Calculated properties

intermediate in the aqueous cleavage of the Si-C bond of SiF3-C≡CH (a cluster model of a low-k film, as made or after a plasma) by acid hydrolysis with H3O⁺, 3 further explicit waters, etchant at 1 mol/L, associative path; at this point: adduct
functional: B3LYP-D4/C-PCM
Si-C distance (bond to the leaving group): 1.835 Å
Si-O distance (new bond): 1.685 Å
angle between the new bond and the bond to the leaving group: 122 degrees

monoclinic O2Zr (P21/c), Hf dopant on a Zr site complexed with an Y dopant on a Zr site, charge +1, spin 1, about C1 symmetry, nucleus: O with 2 Zr at 2.18 to 2.20 Å and 1 Y at 2.37 Å, with the most spin
functional: DD-PBE0 on HSE06 geometries
isotropic ¹⁷O hyperfine coupling a: -19.8 MHz
axial ¹⁷O hyperfine coupling b (A∥ = a + 2b): -59.3 MHz
quadrupole coupling eQVzz/h of ¹⁷O: -14.2 MHz
net spin on the atom (in its Voronoi cell): 0.799 electrons

gas-phase dissociative ionization e⁻ + MnCp(NH2) → Mn(NH2)⁺ + Cp + 2 e⁻
functional: CCSD(T)//ωB97X-D3(BJ)
remark: not checked against measurements
thermochemical threshold energy at 0 K: 10.64 eV

monoclinic HfO2 (P21/c), C dopant on an O site complexed with a Si dopant on a Hf site, charge -1, spin 1/2, on the O site with 4 Hf at a mean 2.20 Å, about C1 symmetry, nucleus: O with 3 Hf at 2.06 to 2.11 Å, 2.56 Å from the atom with the most spin
functional: r2SCAN on HSE06 geometries
remark: this charge is never the stable one; in a test radical the isotropic part was over 25% off the all-electron value
isotropic ¹⁷O hyperfine coupling a: -37.0 MHz
axial ¹⁷O hyperfine coupling b (A∥ = a + 2b): -13.1 MHz

amorphous InZnO_x (In/Zn = 1/5), O atom (bonded to 4 Zn at 1.93 to 1.99 Å), defect-free, melt-quenched sample 5
functional: r2SCAN with semicore states
remark: such values missed their lab check; a learned potential made the glass
quadrupole coupling C_Q of ¹⁷O: -2.26 MHz

hydroxylated α-cristobalite SiO2(101) (single silanols, 4.9 OH/nm²), band of the antisymmetric deformation of CH3 bonded to C (2 modes per cell) at the reacting site after the step O-H* + Hf(MeCp)2Me(OMe) → O-Hf(MeCp)Me(OMe)* + MeCpH, cell covering 1.6 square nanometres
functional: r2SCAN+rVV10
remark: the product may have lower forms
share of the named motion in the band: 78 %

clean Mo(110), Si atom (in SiH; bonded to H, and to 4 Mo of the surface) of reacted SiH3 (split into SiH (on Mo) and 2 × H (on Mo)), surface coverage 0.89 nm⁻²
functional: r2SCAN ΔSCF on r2SCAN+rVV10 geometries
remark: not checked against measurements; other products may be lower
core-level Si 2p3/2 binding-energy shift (relative to Si bonded to 4 H in gaseous SiH4, after adding the adsorbate-free surface's work function): -3.93 eV
initial-state part of the Si 2p3/2 shift (relative to Si bonded to 4 H in gaseous SiH4, after adding the adsorbate-free surface's work function): 0.21 eV
final-state (screening) part of the Si 2p3/2 shift (relative to Si bonded to 4 H in gaseous SiH4, after adding the adsorbate-free surface's work function): -4.14 eV

wurtzite GaN, Hg dopant on a Ga site, charge 0, spin 1/2, about Cs symmetry, nucleus: Ga with 4 N at 1.92 to 1.96 Å, 5.18 Å from the atom with the most spin, mean of 2 alike
functional: HSE06
quadrupole coupling eQVzz/h of ⁶⁹Ga: -6.89 MHz
field-gradient asymmetry η: 0.63
net spin on the atom (in its Voronoi cell): 0.003 electrons
net p spin on the atom (in its PAW sphere): 0.001 electrons
net d spin on the atom (in its PAW sphere): 0.003 electrons

Ga2O3 (gallium oxide) (C2/m), β-Ga2O3 structure, b < c < a, β = 104°, uniaxial compression along [001], all other stress components relaxed
functional: r²SCAN
distance between the Ga-O neighbours that the load stretches most (at 0% compressive strain): 1.941 Å
distance between the Ga-O neighbours that the load stretches most (at 0.8% compressive strain): 1.946 Å
distance between the Ga-O neighbours that the load stretches most (at 2% compressive strain): 1.953 Å
distance between the Ga-O neighbours that the load stretches most (at 4% compressive strain): 1.965 Å
distance between the Ga-O neighbours that the load stretches most (at 6% compressive strain): 1.980 Å
distance between the Ga-O neighbours that the load stretches most (at 8% compressive strain): 1.997 Å

Ag diffusion along the Σ5 (001) twist grain boundary in fcc Cu
functional: RPBE
remark: the same calculation in r2SCAN missed its lab check
segregation energy from its most stable site in bulk Cu (negative if bound): -0.44 eV

octafluorocyclobutane adsorbed on fluorinated rutile TiO2(110), with 5.2 terminal F and 5.2 bridging F per nm², associative (non-dissociative) adsorption at 0.87 nm⁻²
functional: rev-vdW-DF2//r2SCAN+rVV10
remark: not checked against measurements; depends on the slab's thickness; the surface is metastable, as it has a lower form
adsorption energy (negative if bound): -0.27 eV

amorphous GaZnO_x (Ga/Zn = 1/5), O atom (bonded to 4 Zn at 1.91 to 2.01 Å), defect-free, melt-quenched sample 5
functional: LAK on r2SCAN geometries
remark: such values missed their lab check; a learned potential made the glass; the sign means little, as η is near 1
quadrupole coupling C_Q of ¹⁷O: -1.11 MHz